{"formula": "WZ InP", "case": "antimony at the phosphorus position (Sb(P)), site fraction 1/18", "xc": "DFT-r2SCAN", "lattice constant a [Å]": 4.193, "c lattice constant [Å]": 6.888, "mean dopant–neighbour distance over the 4 closest atoms [Å]": 2.756, "volume change per atom [%]": 1.790}
{"formula": "(110)-oriented AgAlLa₄ surface", "sg": "P4/mmm", "case": "10.9 Å thick", "xc": "DFT (LDA)", "DOS within ~0.2 eV of E_F [states/eV per atom]": 1.271}
{"formula": "Al₃In₅Sb₈", "sg": "Amm2", "case": "tellurium at the antimony position (Te(Sb)) (site 4 of 6), site fraction 1/16", "xc": "DFT (LDA)", "calculated E_LUMO − E_HOMO [eV]": 0.000}
{"formula": "SSe₄Zn₅", "sg": "I-4", "xc": "DFT-PBEsol", "compression modulus [GPa]": 68}
{"formula": "(110)-oriented Ag₅Au surface", "sg": "P4/mmm", "case": "4.1 Å thick", "xc": "AM05", "WF [eV]": 4.41}
{"formula": "(111)-oriented Al₂BIr₆ surface", "sg": "Fm-3m", "case": "13.6 Å thick", "xc": "DFT-r2SCAN", "mean NN distance [Å]": 2.188, "film thickness (nucleus to nucleus) [Å]": 11.24, "shortest interatomic contact [Å]": 2.005}
{"formula": "Mo₃ReS₆Te₂", "sg": "P1", "case": "iodine at the sulfur position (I(S)) (site 6 of 6), site fraction 1/12", "xc": "PET-OMAD-S (machine-learned potential)", "remark": "doubtful: it includes the strain energy of another functional's geometry", "ΔE_sub [eV]": 1.48}
{"formula": "Cd3HgZn4S8", "sg": "Pm", "case": "neutral F interstitial, 32-atom cell, from the pure elements", "xc": "DFT-PBEsol", "defect formation energy [eV]": -1.31}
{"formula": "ScHf3Zn8", "sg": "P3m1", "case": "neutral C interstitial, 36-atom cell", "xc": "N12", "DOS within ~0.4 eV of E_F [states/eV per atom]": 0.775}
{"formula": "(11-20)-oriented Cu₂PdSn₂ surface", "sg": "P-6m2", "case": "6.6 Å thick", "xc": "PET-OMat-S (machine-learned potential)", "surface energy [J/m2]": 0.69}
{"formula": "chalcopyrite As₂MgSi", "sg": "I-42d", "xc": "DFT-HSE06", "compression modulus [GPa]": 67}
{"formula": "Mg₂S₄SeZn₃", "sg": "Cm", "case": "neutral magnesium vacancy defect (v(Mg)) (next to 3 S and 1 Se), supercell of 30 atoms", "xc": "WC", "remark": "doubtful: the moment doesn't fit the electron count, so bands are partly filled on this k-mesh", "total spin moment per cell [Bohr magnetons]": 1.533, "maximum local spin moment [Bohr magnetons]": 0.473}
{"formula": "(101)-oriented Al₃Co₂Zn surface", "sg": "P4/mmm", "case": "5.5 Å thick", "xc": "DFT-PBEsol", "net spin moment [Bohr magnetons per atom]": 0.12}
{"formula": "ZrTi3N2", "sg": "Amm2", "case": "neutral Ti-on-Zr antisite, 24-atom cell, from the pure elements", "xc": "DFT-r2SCAN", "defect formation energy [eV]": -0.14}
{"formula": "AuBaF₆Fe", "sg": "C2", "xc": "DFT-HSE06", "remark": "doubtful: two programs disagree under PBEsol", "maximum local spin moment [Bohr magnetons]": 4.352}
{"formula": "HKPd", "sg": "Cmcm", "case": "neutral potassium vacancy defect (v(K)), vs. pure elements, 36 atoms/cell", "xc": "DFT-r2SCAN", "defect formation energy [eV]": 2.49}
{"formula": "(11-20)-oriented HfInNTi surface", "sg": "P-3m1", "case": "7.9 Å thick", "xc": "DFT-HSE06", "remark": "doubtful: it includes the strain energy of another functional's geometry", "surface energy [J/m2]": 1.82}
{"formula": "Ge₂PV₆", "sg": "P31m", "case": "neutral vanadium vacancy defect (Va(V)) (14-fold site), vs. pure elements, 27 atoms/cell", "xc": "DFT-HSE06", "remark": "doubtful: it includes the strain energy of another functional's geometry", "defect formation energy [eV]": 1.32}
{"formula": "BaCu₃Pd₂", "sg": "P6/mmm", "case": "gold at the palladium position (Au(Pd)), site fraction 1/12", "xc": "DFT-r2SCAN", "ΔE_sub [eV]": -0.08}
{"formula": "(11-20)-oriented AlAuSr₂ surface", "sg": "R3m", "case": "4.5 Å thick", "xc": "DFT-PBEsol", "surface energy [J/m2]": 0.66}
{"formula": "B₃Ca₄LiN₆", "sg": "Im-3m", "case": "neutral interstitial hydrogen (Hᵢ), vs. pure elements, 28 atoms/cell", "xc": "SevenNet-0 (machine-learned potential)", "defect formation energy [eV]": 0.49}
{"formula": "Y3Cu2", "sg": "Cmmm", "case": "(110) surface, 4.2 Å film", "xc": "DFT-r2SCAN", "WF [eV]": 3.03}
{"formula": "IrRu₃", "sg": "P-6m2", "xc": "r2SCAN+SOC", "DOS within ~0.4 eV of E_F [states/eV per atom]": 0.813}
{"formula": "Mo₅TaW₂", "sg": "I4/mmm", "xc": "DFT-r2SCAN", "DOS within ~0.4 eV of E_F [states/eV per atom]": 0.459}